Calculated properties

CsKH2I4 (I422, #97), keeping the CsRbH2I4 lattice by HSE06 → calculated lowest direct bandgap 4.561 eV
Ru4RhAl5 (P4/m, #83) by r2SCAN → ρ(300 K) 9 μΩ cm
molybdenum trisulfide (MoS3) (Imma, #74), +1% equibiaxial strain in (001) by GFN1-xTB (tight binding) → wavenumber of the lowest-lying optical phonon at the Brillouin zone centre (negative if imaginary) 81.16 cm-1
Mg6In2N (Fm-3m, #225) by LDA → volume per atom 18 Å³/atom